- fluorinated β-Ga2O3(010), with 2.9 terminal F and 8.7 bridging F per nm², surface Ga atom (bonded to 2 O and 2 F, and to Cl of the adsorbate; 1.2 Å below the adsorbate-free surface's top heavy atom) beside reacted HfCl4 (split into Cl3Hf (on F and Ga) and Cl (on Ga)), coverage 0.73 per nm²: HSE06 ΔSCF on r2SCAN+rVV10 geometries (remark: its lab check passed, but had no case like this; the surface is metastable, as it has a lower form; other products may be lower) XPS chemical shift of Ga 2p3/2 from the substrate component 0.51 eV